Compound & System & Method & Remark & Segregation energy from the film's middle (negative if favorable) [eV per Sm] \\
\hline
substrate-free HfO$_{2}$ film 6 cation layers thick, cut parallel to the (101) plane of the tetragonal P42/nmc crystal & indexed on a 3.6 × 3.6 × 5.2 Å cell, bare, doped with 2 Sm for Hf and 1 O vacancy per 45 Å² cell, dopants in the outermost cation layer & PBEsol on r2SCAN+rVV10 geometries & the same calculation in r2SCAN+rVV10 missed its lab check; the doped film is only metastable; the doped film is only metastable with the dopants in the middle & -0.785 \\